Q: What does DFT-r2SCAN give for CdZn2(PO4)2 in No. 2?
A: The per-atom electron population of the occupied O(2p) states is 5.2 and the band center ε_2p − E_VBM of occupied O states is -3.13 eV.

Task: estimate the DFT-r2SCAN result for Hf2ZrNi9 in P4/mmm.
Answer: per-atom electron population of the occupied Hf(5d) states 3.2, band center ε_5d − E_F of occupied Hf states -4.08 eV, per-atom electron population of the occupied Zr(4d) states 3.2, band center ε_4d − E_F of occupied Zr states -4.01 eV, per-atom electron population of the occupied Ni(3d) states 8.8 and band center ε_3d − E_F of occupied Ni states -2.89 eV

Q: What does r²SCAN+U give for KFe(SO4)2·H2O in P21/m?
A: The per-atom electron population of the occupied K(3p) states is 6.0, the band center ε_3p − E_VBM of occupied K states is -10.70 eV, the per-atom electron population of the occupied Fe(3d) states is 5.6, the band center ε_3d − E_VBM of occupied Fe states is -5.95 eV, the per-atom electron population of the occupied H(1s) states is 0.3 and the band center ε_1s − E_VBM of occupied H states is -7.29 eV.

Q: What does DFT-r2SCAN give for Ni9InAl2 in No. 123?
A: The per-atom electron population of the occupied Al(3p) states is 2.4 and the band center ε_3p − E_F of occupied Al states is -4.32 eV.

Q: What does DFT-r2SCAN give for MoMnAlC in No. 164?
A: The per-atom electron population of the occupied C(2p) states is 3.2 and the band center ε_2p − E_F of occupied C states is -5.52 eV.

Q: What does r²SCAN+U give for K2MnBr2F2 in I4/mmm?
A: The per-atom electron population of the occupied F(2p) states is 5.8 and the band center ε_2p − E_VBM of occupied F states is -3.74 eV.

Task: estimate the r²SCAN+rVV10 result for PuNBr in No. 129.
Answer: per-atom electron population of the occupied Pu(6d) states 1.6, band center ε_6d − E_VBM of occupied Pu states -3.81 eV, per-atom electron population of the occupied Pu(5f) states 5.0, band center ε_5f − E_VBM of occupied Pu states -1.59 eV, per-atom electron population of the occupied N(2p) states 3.7 and band center ε_2p − E_VBM of occupied N states -3.08 eV

Task: estimate the DFT-r2SCAN result for LaPd2AsP in No. 129.
Answer: per-atom electron population of the occupied La(5d) states 2.1, band center ε_5d − E_F of occupied La states -2.94 eV, per-atom electron population of the occupied La(4f) states 0.2, band center ε_4f − E_F of occupied La states -2.10 eV, per-atom electron population of the occupied Pd(4d) states 9.2 and band center ε_4d − E_F of occupied Pd states -3.74 eV

Task: estimate the r²SCAN+rVV10 result for Sr2CdO2I2 in No. 14.
Answer: per-atom electron population of the occupied Cd(4d) states 9.9, band center ε_4d − E_VBM of occupied Cd states -7.14 eV, per-atom electron population of the occupied O(2p) states 5.3, band center ε_2p − E_VBM of occupied O states -1.03 eV, per-atom electron population of the occupied I(5p) states 5.7 and band center ε_5p − E_VBM of occupied I states -2.06 eV

Q: What does r²SCAN+rVV10 give for C10H15N3OS in No. 2?
A: The per-atom electron population of the occupied C(2p) states is 2.7, the band center ε_2p − E_VBM of occupied C states is -5.14 eV, the per-atom electron population of the occupied H(1s) states is 0.6, the band center ε_1s − E_VBM of occupied H states is -5.19 eV, the per-atom electron population of the occupied O(2p) states is 4.7 and the band center ε_2p − E_VBM of occupied O states is -3.06 eV.

Q: What does r²SCAN+rVV10 give for K2PbCeBr8 in No. 10?
A: The per-atom electron population of the occupied K(3p) states is 6.0, the band center ε_3p − E_VBM of occupied K states is -12.26 eV, the per-atom electron population of the occupied Pb(6s) states is 2.0, the band center ε_6s − E_VBM of occupied Pb states is -6.53 eV, the per-atom electron population of the occupied Pb(6p) states is 1.3 and the per-atom electron population of the occupied Ce(5d) states is 2.0.

Q: What does r²SCAN+rVV10 give for RbLiNpSe3 in No. 63?
A: The per-atom electron population of the occupied Rb(4p) states is 6.0, the band center ε_4p − E_VBM of occupied Rb states is -10.39 eV, the per-atom electron population of the occupied Np(6d) states is 2.3, the per-atom electron population of the occupied Np(5f) states is 3.9, the band center ε_5f − E_VBM of occupied Np states is -0.81 eV and the per-atom electron population of the occupied Se(4p) states is 4.7.